Within r2SCAN meta-GGA, Cd at the (10-11)[1-210] symmetric tilt grain boundary in hcp Ti (substituting on the most compressed Ti site, one solute atom per 0.78 nm²) (remark: this method missed its lab check) is found to have a segregation energy from a substitutional site in bulk Ti (negative if bound) of 0.06 eV. Lu2Ni3Si5 (space group Ibam) (r²SCAN meta-GGA geometry, axes labelled b, a, c from longest to shortest) was studied in HSE06 + Boltzmann transport with a constant relaxation time (remark: the same calculation in r2SCAN missed its lab check on Hall coefficients for a constant mean free path), where its ordinary weak-field Hall coefficient at 295 K (negative if electron-like) (field along a) equals 7.72 ×10⁻¹⁰ m³/C, its ordinary weak-field Hall coefficient at 295 K (negative if electron-like) (field along b) equals 8.64 ×10⁻¹⁰ m³/C, its ordinary weak-field Hall coefficient at 295 K (negative if electron-like) (field along c) equals 14.5 ×10⁻¹⁰ m³/C and its ordinary weak-field Hall coefficient at 295 K (negative if electron-like) (averaged over directions) equals 10.3 ×10⁻¹⁰ m³/C. gaseous MoF2Cl⁻ (quintet, anion of: chlorodifluoromolybdenum) was studied in ωB97X-D3(BJ), where its zero-point energy equals 0.106 eV. B segregant at the coincidence interface between Cu(111) and β-Si3N4(0001) (minimum-energy interstitial site, 1 solute atom/0.50 nm², supercell matching 9:1 surface cells, rotation θ = 0°, ε(Si3N4) = -0.3%, -0.3%) was studied in r2SCAN meta-GGA (remark: not checked against measurements; an idealized interface, with no sites tried inside the Si3N4), where its segregation energy from an interstitial site in bulk Cu (negative if bound) equals -1.01 eV. Oxygen-site sulfur in InGaZnO4 (space group P2/m) (Ga and Zn ordered in rows, charge +1, spin 1/2, on the O site with 2 Ga and 2 Zn at a mean 2.03 Å, about Cs symmetry, nucleus: Zn with 4 O at 1.91 to 2.02 Å and 1 S at 2.46 Å, 2.46 Å from the atom with the most spin) was studied in HSE06 hybrid DFT (remark: this charge is never the stable one), where its quadrupole coupling eQVzz/h of ⁶⁷Zn equals -7.49 MHz, its field-gradient asymmetry η equals 0.06, its net spin on the atom (in its Voronoi cell) equals 0.040 electrons, its net s spin on the atom (in its PAW sphere) equals -0.008 electrons, its net p spin on the atom (in its PAW sphere) equals -0.007 electrons and its net d spin on the atom (in its PAW sphere) equals 0.047 electrons. The reaction Y* + HCOOH(g) → Y(HCOO)* + H* (on O) at a top Y atom (originally bonded to 5 O) on adsorbate-free Y2O3(111) (bixbyite) (1.94 nm² supercell) was studied in ωB97M-V//r2SCAN+rVV10 (remark: not checked against measurements; a state may be metastable), where its reaction energy of the ligand's uptake equals -2.86 eV. Within HSE06 hybrid DFT, Ti_Zr defect in a free-standing 1T-ZrSe2 monolayer (remark: such sites, shapes and spins missed their lab check) is found to have a net spin moment (charge +2) of 0.0 μB, a distance from the Ti atom to its nearest neighbour, Se (charge +2) of 2.38 Å, a Bader charge of the Ti atom (charge +2) of 1.74 e, a net spin moment (charge 0) of 0.0 μB, a distance from the Ti atom to its nearest neighbour, Se (charge 0) of 2.58 Å and a Bader charge of the Ti atom (charge 0) of 1.81 e. the fcc Cu Σ13 (510)[001] symmetric tilt GB with O at the boundary (interstitial, 3.07 solute atoms/nm²) was studied in r2SCAN meta-GGA, where its shortest O-Cu distance equals 1.94 Å, its Bader charge of the O solute equals -1.13 e and its expansion normal to the boundary, relative to the clean one equals 0.21 Å. Within HSE06-D3(BJ), the band of the antisymmetric N-H stretch of weakly hydrogen-bonded NH2 bonded to Al (6 modes per cell) at the reacting site before the step N-H* + HfCl4 → N-HfCl3* + HCl on saturated AlN(10-10) with one Al–NH2 bond per topmost Al and one N–H bond per topmost N (0.9 nm² surface cell) (remark: not checked against measurements) is found to have an infrared intensity (per cell, field normal to the surface) of 4.1 km/mol. Interstitial P in HfZrO4 (space group Cmmm) was studied in HSE06 hybrid DFT, where its distance from the P atom to its nearest neighbour, O (charge +5) equals 1.55 Å, its distance from the P atom to its nearest neighbour, O (charge +3) equals 1.59 Å, its distance from the P atom to its nearest neighbour, O (charge -1) equals 1.84 Å, its distance from the P atom to its nearest neighbour, Hf (charge -3) equals 2.51 Å, its distance from the P atom to its nearest neighbour, Hf (charge -4) equals 2.50 Å and its distance from the P atom to its nearest neighbour, Hf (charge -5) equals 2.46 Å. the gas-phase reaction SiMe2(NMe2)2 + H2O → SiMe2(NMe2)(OH) + HNMe2 was studied in ωB97M(2)//PBE0-D3(BJ) (remark: not checked against measurements; the barrier from the reactants' complex may be much higher), where its activation enthalpy at 298 K (one step, from separated reactants) equals 84.4 kJ/mol. SiN* → N* + Si* on Ni/Si-terminated NiSi(111) was studied in harmonic transition-state theory on RPBE//rev-vdW-DF2, where its log10 of the forward rate constant in s⁻¹ (200 °C) equals 5.2, its log10 of the forward rate constant in s⁻¹ (300 °C) equals 6.6 and its log10 of the forward rate constant in s⁻¹ (400 °C) equals 7.5.